{"compound": "zincblende GeSi", "system": "vanadium substituting for Si", "method": "HSE06", "distance from the V atom to its nearest neighbour, Ge (charge -1) [Å]": 2.44, "displacement of the V atom from the lattice site (charge -1) [Å]": 0.12}